Computed values

formula & symmetry & functional & computed maximum gap around the Fermi energy [eV] & computed HOMO-LUMO energy gap ΔEHL [eV] \\
\hline
Mg2O8Zr3 & No. 12 & vdW-DF2 & 3.929 & 3.929 \\